First-principles data

[DFT (r2SCAN)] Sn5InMn6Tm in P-6m2 (remark: 4f moments left out): maximum local magnetic moment = 3.69 μ_B, magnetisation μ_0M = 0.00 T, absolute spin polarisation at the Fermi level = 0.00 %, magnetic energy difference ΔE = E_other − E_FM (lowest-energy other order) = -12 meV per magnetic atom
[DFT (r2SCAN)] FeTc2B2 in P4/mbm: maximum local magnetic moment = 2.85 μ_B, magnetisation μ_0M = 0.00 T, absolute spin polarisation at the Fermi level = 0.00 %, magnetic energy difference ΔE = E_other − E_FM (lowest-energy other order) = -79 meV per magnetic atom
[DFT (r2SCAN)] Al6MoNb in P4/mmm: maximum local magnetic moment = 0.57 μ_B, magnetisation μ_0M = 0.00 T, absolute spin polarisation at the Fermi level = 0.00 %, magnetic energy difference ΔE = E_other − E_FM (lowest-energy other order) = -18 meV per magnetic atom
[DFT-PBEsol] Ti3SnN in P4/mmm (remark: the magnetic order is undecided): maximum local magnetic moment = 0.20 μ_B, magnetisation μ_0M = 0.15 T, absolute spin polarisation at the Fermi level = 12 %, magnetic energy difference ΔE = E_other − E_FM (lowest-energy other order) = 4 meV per magnetic atom
[DFT (r2SCAN)] Al4Mn3 in Immm (remark: the magnetic order is undecided): maximum local magnetic moment = 3.38 μ_B, magnetisation μ_0M = 0.00 T, absolute spin polarisation at the Fermi level = 0.00 %, magnetic energy difference ΔE = E_other − E_FM (lowest-energy other order) = -95 meV per magnetic atom
[DFT (r2SCAN)] Mn7Ti5 in P-3m1: maximum local magnetic moment = 2.64 μ_B, magnetisation μ_0M = 0.51 T, absolute spin polarisation at the Fermi level = 6 %
[DFT (r2SCAN)] VMn2Ge in Fm-3m: maximum local magnetic moment = 3.48 μ_B, magnetisation μ_0M = 1.03 T, absolute spin polarisation at the Fermi level = 46 %
[DFT (r2SCAN)] IrMn5 in Cmmm (remark: the magnetic order is undecided): maximum local magnetic moment = 3.82 μ_B, magnetisation μ_0M = 0.42 T, absolute spin polarisation at the Fermi level = 15 %, magnetic energy difference ΔE = E_other − E_FM (lowest-energy other order) = -296 meV per magnetic atom